orthorhombic Ga2NSb (Pmc21, no. 26), uniaxial [100] strain of +1.2% / r2SCAN (remark: without LO-TO splitting) / highest zone-center phonon 566 cm⁻¹